[rev-vdW-DF2] Ca3Tl3SeS2Cl3 (space group Cm) (remark: doubtful: it includes the strain energy of another functional's geometry): mixing enthalpy with respect to R3m CaTlSeCl and R3m CaTlSCl = -0.280 meV/atom